Simulation summary

When a Hf atom (in C6H19BHfN3O2; bonded to 3 N and O, and to O of the surface) of the adsorbed product of the step B-O-H* + Hf(NMe2)4 → B-O-Hf(NMe2)3* + HNMe2 (earlier: BCl3 binds at O-H and loses Cl as HCl, then H2O replaces the grafted group's Cl with OH, releasing HCl (twice)) on low-cristobalite SiO2 (101) facet terminated by single silanols at 4.9/nm² (surface coverage 0.61 nm⁻²) is calculated with r2SCAN+rVV10 (remark: the product may have lower forms), the length of the Hf–N bond is 2.03 angstrom, the length of the Hf–O bond is 2.06 angstrom, the adsorbate–surface Hf–O bond length is 2.52 angstrom and the z coordinate relative to the highest non-hydrogen atom of the slab without adsorbate is 1.9 angstrom.
When a Hf atom (in C9H24HfN3; bonded to 3 N, and to Si of the surface) of the adsorbed product of the step Si-H* + Hf(NEtMe)4 → Si-Hf(NEtMe)3* + HNEtMe on Si(111) with a full monolayer of H, one bound to each top Si atom (surface coverage 0.87 nm⁻²) is calculated with r2SCAN+rVV10 (remark: the product may have lower forms), the length of the Hf–N bond is 2.01 angstrom, the adsorbate–surface Hf–Si bond length is 2.83 angstrom and the z coordinate relative to the highest non-hydrogen atom of the slab without adsorbate is 3.1 angstrom.